Simulation summary

With r2SCAN+rVV10, we obtain for As-site Sb in monoclinic Ga4N3As (Pm) (1 in 4) a substitutional energy of 2.24 eV.
With rVV10, we obtain for Zr substituting for Pt in PtTe (R-3m) (1 in 14) a substitutional energy of -0.81 eV.
Calculations on Pd-site Bi (site 3 of 3) in vysotskite (palladium monosulfide) (P42/m) (1 in 16) with r2SCAN+rVV10 yield a substitutional energy of 0.88 eV.
Calculations on Bi substituting for Te (site 4 of 5) in CdHg3ZnTe5 (R3m) (1 in 20) with DFT-r2SCAN yield a substitutional energy of 1.85 eV.